Simulation summary

r²SCAN+rVV10 gives amorphous Al2O3-Y2O3 (molar ratio 77:23) (remark: a learned potential made the glass) an electronic dielectric constant of 3.04 and a static dielectric constant of 11.0.
r²SCAN+rVV10 predicts that amorphous SiO2–MgO–Y2O3 (56.5 mol% SiO2, 30.5 mol% MgO, 13 mol% Y2O3) (remark: a learned potential made the glass) has an electronic dielectric constant of 2.83 and a static dielectric constant of 9.30.